DFT results

| formula | system | functional | remark | desorption energy [eV] |
|---|---|---|---|---|
| otherwise clean GaSb(110) | reaction H* → H(g) (desorption of a radical) at a surface Ga atom, a neighbouring Sb bears nothing, 1.58 nm² cell | rev-vdW-DF2//r²SCAN+rVV10 | not checked against measurements | 1.93 |
| otherwise clean InP(110) surface | reaction H* → H(g) (desorption of a radical) at a surface In atom, with a bare neighbouring P atom, 1.47 nm² surface cell | rev-vdW-DF2//r²SCAN+rVV10 | not checked against measurements | 1.40 |